First-principles data

As1 Be1 Li1 in P63mc, (11-20) face, 9.6 Å film by r2SCAN -> IP 4.1 eV
Ga1 Ge1 Mn1 in P4/nmm, Rh dopant on a Mn site, 1 in 8 by PBEsol -> lattice parameter a 3.914 Å, c-axis lattice parameter 5.717 Å, average bond length at the dopant site (12 nearest neighbors) 2.647 Å, change in cell volume per atom 1.301 %
C2 N2 Ta1 Zr3 in R-3m by r2SCAN -> DOS within ~0.2 eV of EF 0.289 states/eV per atom
Co4 Ir3 in R3m, (11-20) face, 5.2 Å film by r2SCAN (remark: doubtful) -> vacuum work function 4.8 eV